Calculated properties

When tetragonal PbTiO3 (P4mm) is calculated with hybrid DFT (HSE06), the calculated band-gap energy is 2.92 eV.
We ran DFT (r2SCAN) on monoclinic PdAg<sub>2</sub> (C2/m, #12) and found that its net magnetization is 0.00 μB per atom.